First-principles data

| Formula | System | Theory | Remark | Result |
|---|---|---|---|---|
| a shorted capacitor of tetragonal (P4mm) KNbO3 (001) between Au(001) electrodes | 17 cation planes thick, ending in KO, fcc Au strained to fit the film, abrupt single-domain model | RPBE on r²SCAN+rVV10 geometries | the same calculation in r2SCAN+rVV10 missed its lab check; a band edge is near the Fermi level in r2SCAN+rVV10, so carriers may spill into the film; includes any change in the interface's bonding | ferroelectric modulation of the electron barrier height (polarisation away from minus towards the electrode) 0.35 eV |
| short-circuited metal-ferroelectric-metal capacitor of P4mm PbZr₀.₅Ti₀.₅O₃(001) with SrO-terminated SrIrO₃(001) as the metal | 17 cation planes thick, ending in (Zr,Ti)O2, ordered alloy, cubic perovskite SrIrO3 strained to fit the film, abrupt single-domain model | spin-polarized r²SCAN+rVV10 on geometries relaxed without spin | the same calculation in r2SCAN+rVV10 missed its lab check; sensitive to spin; a band edge is near the Fermi level in r2SCAN+rVV10, so carriers may spill into the film; includes any change in the interface's bonding | ferroelectric modulation of the electron barrier height (polarisation away from minus towards the electrode) 2.09 eV |
| ferroelectric o-phase (Pca21) Hf₀.₅Zr₀.₅O₂ (001) layer between two grounded W (110) contacts | 8 cation planes thick, ordered alloy, bcc W strained to fit the film, abrupt single-domain model, polarization counted from cubic fluorite, with Al in place of all the outermost cations and 1/2 O removed for each outermost cation at its top interface, at the top electrode | PBEsol with a finer k-mesh on r²SCAN+rVV10 geometries | the same calculation in r2SCAN+rVV10 missed its lab check; includes any change in the interface's bonding | ferroelectric modulation of the electron barrier height (polarisation away from minus towards the electrode) 0.84 eV |
| ferroelectric o-phase (Pca21) Hf₀.₅Zr₀.₅O₂ (111) layer between two grounded Ru (0001) contacts | 6 cation planes thick, ordered alloy, hcp Ru strained to fit the film, abrupt single-domain model, polarization counted from cubic fluorite, with Ta in place of all the outermost cations and 1/2 O added for each outermost cation at its top interface, at the bottom electrode | PBEsol with a finer k-mesh on r²SCAN+rVV10 geometries | the same calculation in r2SCAN+rVV10 missed its lab check; includes any change in the interface's bonding | ferroelectric modulation of the electron barrier height (polarisation away from minus towards the electrode) -0.31 eV |
| ferroelectric o-phase (Pca21) Hf₀.₅Zr₀.₅O₂ (001) layer between two grounded Mo (110) contacts | 8 cation planes thick, ordered alloy, bcc Mo strained to fit the film, abrupt single-domain model, polarization counted from cubic fluorite, with Ta in place of all the outermost cations and 1/2 O added for each outermost cation at its top interface, at the bottom electrode | PBEsol with a finer k-mesh on r²SCAN+rVV10 geometries | the same calculation in r2SCAN+rVV10 missed its lab check; includes any change in the interface's bonding | ferroelectric modulation of the electron barrier height (polarisation away from minus towards the electrode) 0.16 eV |
| short-circuited Ir/BaTiO₃/Ir heterostructure (tetragonal P4mm film, all layers (001)-oriented) | 17 cation planes thick, ending in TiO2, fcc Ir strained to fit the film, abrupt single-domain model | LDA on r²SCAN+rVV10 geometries | the same calculation in r2SCAN+rVV10 missed its lab check; carriers spilled into the film in r2SCAN+rVV10, so barriers and fields reflect a pinned band edge, not the interface; includes any change in the interface's bonding | ferroelectric modulation of the electron barrier height (polarisation away from minus towards the electrode) 0.57 eV |
| wurtzite Al₀.₆₇Sc₀.₃₃N(0001) film sandwiched between V-terminated VN(111) electrodes under short-circuit conditions | 8 cation planes thick, ordered alloy with zigzag chains of the rarer cation, rock-salt VN strained to fit the film, abrupt single-domain model | spin-polarized r²SCAN+rVV10 on geometries relaxed without spin | the same calculation in r2SCAN+rVV10 missed its lab check; an electrode reconstructed; includes any change in the interface's bonding | ferroelectric modulation of the electron barrier height (polarisation away from minus towards the electrode) -0.88 eV |
| (0001)-oriented wurtzite AlN between shorted (001)-oriented rhodium electrodes | 8 cation planes thick, fcc Rh strained to fit the film, abrupt single-domain model | r²SCAN+rVV10 | this method missed its lab check; includes any change in the interface's bonding | ferroelectric modulation of the electron barrier height (polarisation away from minus towards the electrode) 0.06 eV; n-type SBH difference between polarization states (away from minus toward the electrode, scaled to large film thickness) 0.06 eV; effective charge-screening length l_eff 0.002 Å |